{"formula": "tetragonal Co2PtRh", "sg": "#139", "xc": "r²SCAN", "heat of formation [eV/atom]": -0.1}
{"formula": "orthorhombic AgAlLa2Te5", "sg": "#36", "xc": "r2SCAN+rVV10", "heat of formation [eV/atom]": -1.2}
{"formula": "Pt8Si2B", "sg": "C2/m", "xc": "r²SCAN", "heat of formation [eV/atom]": -0.5}
{"formula": "tetragonal OsPt3Si4Th2", "sg": "#115", "xc": "r²SCAN", "heat of formation [eV/atom]": -1.1}
{"formula": "cubic F12Li3Mg4Tl", "sg": "#204", "xc": "r²SCAN", "heat of formation [eV/atom]": -3.4}
{"formula": "monoclinic Ca3Ga7Ni4", "sg": "#12", "xc": "r²SCAN", "heat of formation [eV/atom]": -0.4}
{"formula": "monoclinic Al8Fe3", "sg": "#15", "xc": "r²SCAN", "heat of formation [eV/atom]": -0.2}
{"formula": "monoclinic Au3Ca6N", "sg": "#14", "xc": "r²SCAN", "heat of formation [eV/atom]": -0.8}